cesium plutonium tin chloride (CsPuSnCl6) (space group #5) was studied in r2SCAN+rVV10, where its NN Pu–Cl separation equals 2.70 Å, its NN Sn–Cl separation equals 2.74 Å and its NN Cs–Cl separation equals 3.43 Å.
intermetallic Hf5Mn4Fe (space group #123) was studied in r²SCAN, where its NN Hf–Fe separation equals 2.72 Å and its NN Hf–Mn separation equals 2.82 Å.
intermetallic La4Pd3Zn (space group #25) was studied in r²SCAN, where its NN Pd–Zn separation equals 2.84 Å, its NN La–Pd separation equals 3.03 Å and its dNN(Pd–Pd) equals 3.03 Å.
Within r2SCAN+rVV10, BiGe2La2 (space group #127) is found to have a dNN(Ge–Ge) of 2.53 Å, a NN Ge–Bi separation of 3.14 Å and a NN La–Ge separation of 3.18 Å.
Within r²SCAN, calcium manganese sulfide (CaMn4S8) (space group #166) is found to have a NN Mn–S separation of 2.39 Å and a NN Ca–S separation of 2.65 Å.
Within r2SCAN+rVV10, Ag3ClTe2 (space group #2) is found to have a NN Ag–Cl separation of 2.57 Å and a NN Ag–Te separation of 2.70 Å.
aluminum arsenate (AlAsO4) (space group #63) was studied in r²SCAN, where its NN As–O separation equals 1.65 Å and its NN Al–O separation equals 1.82 Å.
cesium magnesium chloride (Cs6MgCl8) (space group #225) was studied in r2SCAN+rVV10, where its NN Mg–Cl separation equals 2.57 Å and its NN Cs–Cl separation equals 3.37 Å.
intermetallic CaZrNi2 (space group #123) was studied in r²SCAN, where its dNN(Ni–Ni) equals 2.64 Å, its NN Zr–Ni separation equals 2.66 Å and its NN Ca–Ni separation equals 3.13 Å.
Within r2SCAN+rVV10, As3La8PSe4 (space group #166) is found to have a NN La–P separation of 2.99 Å, a NN La–As separation of 3.02 Å and a NN La–Se separation of 3.09 Å.
intermetallic Sc5IrPt4 (space group #123) was studied in r²SCAN, where its NN Sc–Ir separation equals 2.81 Å and its NN Sc–Pt separation equals 2.83 Å.
Within r²SCAN, intermetallic HfMnAl5 (space group #123) is found to have a NN Mn–Al separation of 2.47 Å, a dNN(Al–Al) of 2.63 Å and a NN Hf–Al separation of 2.89 Å.
Within r²SCAN, Ca2CuNSe (space group #123) is found to have a NN Cu–N separation of 1.88 Å, a NN Ca–N separation of 2.47 Å and a NN Ca–Se separation of 3.10 Å.
Within r2SCAN+U, rubidium actinium plutonium oxide (Rb2AcPuO6) (space group #225) is found to have a NN Pu–O separation of 2.01 Å, a NN Ac–O separation of 2.47 Å and a NN Rb–O separation of 3.17 Å.
Within r²SCAN, Hf2N2O (space group #1) is found to have a NN Hf–N separation of 2.05 Å and a NN Hf–O separation of 2.08 Å.
Within r2SCAN+rVV10, rubidium potassium lithium arsenide (RbKLiAs) (space group #160) is found to have a NN Li–As separation of 2.83 Å, a NN K–Li separation of 3.28 Å and a NN Rb–As separation of 3.48 Å.
Within r2SCAN+U, GeNaO5W (space group #15) is found to have a NN Ge–O separation of 1.75 Å, a NN W–O separation of 1.92 Å and a NN Na–O separation of 2.38 Å.
Within r²SCAN, vanadium gallium arsenide (V12GaAs3) (space group #47) is found to have a dNN(V–V) of 2.34 Å, a NN V–As separation of 2.62 Å and a NN V–Ga separation of 2.64 Å.
Within r²SCAN, intermetallic Sc6GaAl (space group #200) is found to have a dNN(Sc–Sc) of 2.76 Å, a NN Sc–Ga separation of 3.10 Å and a NN Sc–Al separation of 3.11 Å.
Within r²SCAN, intermetallic Zr2Ga3Al3 (space group #47) is found to have a NN Ga–Al separation of 2.83 Å, a NN Zr–Ga separation of 2.85 Å and a NN Zr–Al separation of 2.87 Å.
C12H11IO4 (space group #2) was studied in r2SCAN+rVV10, where its NN C–H separation equals 1.08 Å, its NN C–O separation equals 1.22 Å, its dNN(C–C) equals 1.37 Å and its NN C–I separation equals 2.09 Å.
Within r²SCAN, intermetallic MgCoIrGa (space group #216) is found to have a NN Co–Ga separation of 2.60 Å, a NN Mg–Co separation of 2.60 Å and a NN Mg–Ir separation of 2.60 Å.
Within r2SCAN+rVV10, Br3FPb2 (space group #12) is found to have a NN Pb–F separation of 2.48 Å and a NN Pb–Br separation of 2.95 Å.
intermetallic Zn2In3Ga4 (space group #12) was studied in r²SCAN, where its NN Zn–Ga separation equals 2.58 Å, its NN Zn–In separation equals 2.83 Å and its NN In–Ga separation equals 2.90 Å.